Computed values

| Formula | System | Method | Remark | Result |
|---|---|---|---|---|
| the aqueous cleavage of the In-N bond of InF2(H2O)-NHIn(OH)2(H2O) (a cluster model of InN) by OH⁻ | 3 further explicit waters, etchant at 1 mol/L, hydrolysis | ωB97M-V/C-PCM//B3LYP-D4 | this method missed its lab check; the change with temperature is unreliable; the metal has fewer neighbors than in many solids, so may react far more easily than its film; the metal may hold too few waters; ωB97M-V's barriers on metals are below measured ones; forms with a further bridge, which can be much lower, were left out | log10 of the per-bond transition state theory rate in s⁻¹ at 80 °C in 1 M etchant 4.8 |
| aqueous cleavage of the Al-N bond of AlCl2(H2O)-NHAl(OH)2(H2O) (a cluster model of AlN) by H2O2 (keeping its O-O bond) | 3 further explicit waters, etchant at 1 mol/L, a path on which the metal first binds the new group | LC-ωPBE-D3(BJ)/SMD//B3LYP-D4 | this method missed its lab check; the change with temperature is unreliable; the metal has fewer neighbors than in many solids, so may react far more easily than its film; the metal may hold too few waters; ωB97M-V's barriers on metals are below measured ones; forms with a further bridge, which can be much lower, were left out | log10 of the per-bond transition state theory rate in s⁻¹ at 80 °C in 1 M etchant 0.2 |
| the aqueous cleavage of the W-N bond of WO2(OH)-NHWO2OH (a cluster model of the oxidised surface of a nitride of W) by HF with H3O⁺ | 3 further explicit waters, etchant at 1 mol/L, its parts already together, a path on which the metal first binds the new group | r²SCAN-D4/SMD//B3LYP-D4 | this method missed its lab check; the change with temperature is unreliable; the metal has fewer neighbors than in many solids, so may react far more easily than its film; the metal may hold too few waters; ωB97M-V's barriers on metals are below measured ones; forms with a further bridge, which can be much lower, were left out | log10(k_Eyring/s⁻¹) per bond at 80 °C with 1 mol/L pre-associated etchant 9.3 |
| H3PO4-assisted hydrolysis of the Si–O bond in Si(OH)2F-OH in water | 3 further explicit waters, etchant at 1 mol/L, associative path | r²SCAN-D4/SMD//B3LYP-D4 | this method missed its lab check; the change with temperature is unreliable | log10 of the per-bond transition state theory rate in s⁻¹ at 80 °C in 1 M etchant 4.4; log10 of the per-bond transition state theory rate in s⁻¹ at 160 °C in 1 M etchant 3.8 |
| the aqueous cleavage of the Si-N bond of Si(NH2)(OH)2-NH2 (a cluster model of silicon nitride) by H3PO4 with H3O⁺ | 3 further explicit waters, etchant at 1 mol/L, its parts already together, associative path | LC-ωPBE-D3(BJ)/SMD//B3LYP-D4 | this method missed its lab check; the change with temperature is unreliable; ωB97M-V's Si-N barriers are far below those from measured etch rates | log10(k_Eyring/s⁻¹) per bond at 80 °C with 1 mol/L pre-associated etchant 7.6; log10(k_Eyring/s⁻¹) per bond at 160 °C with 1 mol/L pre-associated etchant 8.9 |
| the aqueous cleavage of the Sn-O bond of Sn(CH3)(OH)2-OSn(OH)2CH3 (a cluster model of a tin-oxo resist) by HO2⁻ (keeping its O-O bond) | 3 further explicit waters, etchant at 1 mol/L, a path on which the metal first binds the new group | r²SCAN-D4/SMD//B3LYP-D4 | this method missed its lab check; the change with temperature is unreliable; a lower path may exist; the metal has fewer neighbors than in many solids, so may react far more easily than its film; the metal may hold too few waters; ωB97M-V's barriers on metals are below measured ones; forms with a further bridge, which can be much lower, were left out | log10 of the per-bond transition state theory rate in s⁻¹ at 80 °C in 1 M etchant 9.2 |
| aqueous-phase attack of the HF2⁻ ion that cleaves the Si–N bond of Si(OH)3-NH2 (a cluster representing silicon nitride) | no further explicit waters, etchant at 1 mol/L, associative path | ωB97M-V/C-PCM//B3LYP-D4 | this method missed its lab check; the change with temperature is unreliable; with so few waters the barrier may be far off; ωB97M-V's Si-N barriers are far below those from measured etch rates | log10 of the per-bond transition state theory rate in s⁻¹ at 80 °C in 1 M etchant 4.3 |
| hydrolytic ring opening of the silicon nitride model cluster Si(NH2)2NH(SiH2NH)3 at the Si–N bond of Si(NH2)2-NH with H3PO4 assistance in aqueous solution | 3 further explicit waters, etchant at 1 mol/L, associative path | LC-ωPBE-D3(BJ)/SMD//B3LYP-D4 | this method missed its lab check; the change with temperature is unreliable; probably overstates the barrier, as another protonated group would leave first; another path, with a much lower barrier, may be taken instead; ωB97M-V's Si-N barriers are far below those from measured etch rates | log10 of the per-bond transition state theory rate in s⁻¹ at 80 °C in 1 M etchant 4.3; log10 of the per-bond transition state theory rate in s⁻¹ at 160 °C in 1 M etchant 5.8 |
| aqueous cleavage of the Si-O bond of Si(OH)3-OH by water (helped by F⁻) | 3 further explicit waters, etchant at 1 mol/L, associative path | LC-ωPBE-D3(BJ)/SMD//B3LYP-D4 | this method missed its lab check; the change with temperature is unreliable | log10 of the per-bond transition state theory rate in s⁻¹ at 80 °C in 1 M etchant -1.1 |
| reaction Si(OH)3-SiH2SiH3 + HF (Si-Si cleavage, aqueous, Si cluster model) | 3 further explicit waters, etchant at 1 mol/L, associative path | PBE0-D3(BJ)/SMD//B3LYP-D4 | this method missed its lab check; the change with temperature is unreliable | log10 of the per-bond transition state theory rate in s⁻¹ at 80 °C in 1 M etchant 1.6 |
| hydrolysis of the B-O bond in B(OH)2-OSi(OH)3 (a borosilicate glass cluster model) by water in aqueous solution | no further explicit waters, etchant at 1 mol/L, direct path with no adduct | LC-ωPBE-D3(BJ)/SMD//B3LYP-D4 | this method missed its lab check; the change with temperature is unreliable | base-10 logarithm of the per-bond Eyring rate (s⁻¹) in neat water at 80 °C -9.3; base-10 logarithm of the per-bond Eyring rate (s⁻¹) in neat water at 160 °C -6.2 |
| aqueous cleavage of the Hf-N bond of Hf(NH2)3-NHHf(NH2)3 (a cluster model of a nitrogen-rich nitride of Hf) by OH⁻ | 3 further explicit waters, etchant at 1 mol/L, hydrolysis | LC-ωPBE-D3(BJ)/SMD//B3LYP-D4 | this method missed its lab check; the change with temperature is unreliable; the metal has fewer neighbors than in many solids, so may react far more easily than its film; the metal may hold too few waters; ωB97M-V's barriers on metals are below measured ones; forms with a further bridge, which can be much lower, were left out | log10 of the per-bond transition state theory rate in s⁻¹ at 80 °C in 1 M etchant 4.5 |
| Si-Si bond cleavage in Si(OH)3-SiH(SiH3)2 (a cluster model of silicon) by HF2⁻ in aqueous solution | 3 further explicit waters, etchant at 1 mol/L, associative path | r²SCAN-D4/SMD//B3LYP-D4 | this method missed its lab check; the change with temperature is unreliable | log10 of the per-bond transition state theory rate in s⁻¹ at 80 °C in 1 M etchant 4.7 |